* step from cyclo[CCCH<sub>2</sub>CH<sub>2</sub>CHCHCH<sub>2</sub>CH]* and O* (initial state) to cyclo[CCCH<sub>2</sub>CH<sub>2</sub>CCHCH<sub>2</sub>CH]* and OH* (final state) on the Rh(211) facet: r2SCAN+rVV10//rev-vdW-DF2 (remark: the same calculation in rev-vdW-DF2 missed its lab check; the slab's lower magnetic state isn't used) activation barrier with respect to the separately adsorbed reactants 1.77 eV
* surface reaction HCOOH* + Br* ⟶ HCOO* + HBr* on the Mo(110) slab: RPBE//rev-vdW-DF2 activation barrier with respect to the separately adsorbed reactants 1.47 eV
* surface reaction NH<sub>3</sub>* + O* ⟶ NH<sub>2</sub>* + OH* on the Ir(211) slab: RPBE//rev-vdW-DF2 (remark: the barrier may be too low, as DFT didn't follow the whole path) activation barrier with respect to the separately adsorbed reactants 0.75 eV
* surface reaction CH<sub>3</sub>C(O)NC* + O* ⟶ CH<sub>2</sub>C(O)NC* + OH* on the Ru(10-15) slab: RPBE//rev-vdW-DF2 (remark: the barrier may be too low, as DFT didn't follow the whole path) activation barrier with respect to the separately adsorbed reactants 1.64 eV
* reaction TiH(CH<sub>3</sub>)Cl<sub>2</sub>* + H* → Ti(CH<sub>3</sub>)Cl<sub>2</sub>* + H<sub>2</sub>* on Al-terminated Al<sub>3</sub>Ti(110): optB88-vdW//rev-vdW-DF2 (remark: the same calculation in rev-vdW-DF2 missed its lab check; the saddle is only one stage's, and another may be higher; DFT didn't follow the whole path) activation barrier with respect to the separately adsorbed reactants 0.96 eV
* reaction TiCpCl3* + H* → TiCpCl2* + HCl* on Si-terminated C54-TiSi2(111): RPBE//rev-vdW-DF2 (remark: only an estimate, as no saddle converged) activation barrier with respect to the separately adsorbed reactants 1.60 eV
* reaction Si3H8* + Cl* → SiH3SiH2SiH2* + HCl* on Mo/Si-terminated tetragonal MoSi2(110): rev-vdW-DF2 (remark: this method missed its lab check; an adsorbate has partly split) activation barrier with respect to the separately adsorbed reactants 1.10 eV
* surface reaction MoI<sub>4</sub>(ads) + SiI<sub>3</sub>(ads) → MoI<sub>3</sub>(ads) + SiI<sub>4</sub>(ads) on Si-terminated Mo<sub>5</sub>Si<sub>3</sub>(110): RPBE//rev-vdW-DF2 (remark: close to its periodic image, so may depend on the cell's size; the saddle is only one stage's, and another may be higher; DFT didn't follow the whole path) activation barrier with respect to the separately adsorbed reactants 1.61 eV
* surface reaction HCOOH* + Cl* ⟶ HCOO* + HCl* on the W(110) slab: r2SCAN+rVV10//rev-vdW-DF2 (remark: the same calculation in rev-vdW-DF2 missed its lab check; a lower path, on which other bonds change too, may exist) activation barrier with respect to the separately adsorbed reactants 1.63 eV
* surface reaction HCOOH* + Cl* ⟶ HCOO* + HCl* on the Ni(111) slab: rev-vdW-DF2 (remark: this method missed its lab check; only an estimate, as no saddle converged) activation barrier with respect to the separately adsorbed reactants 1.05 eV
* step CpTiCl3 + AlH(CH<sub>3</sub>)<sub>2</sub> -> CpTiCl2 + AlH(CH<sub>3</sub>)<sub>2</sub>Cl (all species adsorbed) on Al-terminated gamma-TiAl(110): RPBE//rev-vdW-DF2 (remark: may include the slab's own magnetism; DFT didn't follow the whole path) activation barrier with respect to the separately adsorbed reactants 0.67 eV
* surface reaction CH<sub>2</sub>CHCHCHCHCHCC* + O* ⟶ CHCHCHCHCHCHCC* + OH* on the Cu(111) slab: r2SCAN+rVV10//rev-vdW-DF2 (remark: the same calculation in rev-vdW-DF2 missed its lab check) activation barrier with respect to the separately adsorbed reactants 0.80 eV